Compound; Symmetry; Method; Modulus of elasticity in shear [GPa]; E [GPa]; Poisson's ratio; Theoretical density [g/cm³]; B [GPa]; Universal anisotropy index (5G_V/GR + KV/KR − 6)
As2NdPd2; I4/mmm; r2SCAN; 38.6; 104; 0.35; 8.82; 115; 0.43